At the PBEsol level, CdIn2SiO6 in R3 shows a lowest optical-branch frequency at the BZ center (negative for an imaginary mode) of 97.88 1/cm, an average electronic part of the relative permittivity of 4.735, a long-wavelength index of refraction (isotropic average) of 2.176 and a refractive index difference n$_{e}$ − n$_{o}$ of -0.061.
According to rVV10, ZnAsSe$_{2}$S in P$\bar{1}$ (on the lattice of ZnPSe2S) has a lowest optical-branch frequency at the BZ center (negative for an imaginary mode) of 28.81 1/cm.
According to MACE-MPA-0 (machine-learned potential), CoPt$_{2}$Al$_{4}$ in R$\bar{3}$m (+1.2% biaxial strain in the (0001) plane) has a lowest optical-branch frequency at the BZ center (negative for an imaginary mode) of 66.99 1/cm.
At the HSE06 level, Pd$_{5}$Hf in Cmmm (on the lattice of Pd5Zn) shows a lowest optical-branch frequency at the BZ center (negative for an imaginary mode) of 107.4 1/cm.